DFT results

Task: estimate the optB86b-vdW result for the IrYCa(110) surface (F-43m, #216) (11.9 Å slab).
Answer: work function 3.26 eV

Task: estimate the DFT-PBEsol result for a (100) slab of InPd2Ti2 (slab thickness of about 11 Å, indexed in the ordered cell, Pd atoms nearest the surface replaced with Ag) (remark: doubtful: the cells may be in different spin or electronic states, so their differences needn't come from the stated change).
Answer: work function 3.89 eV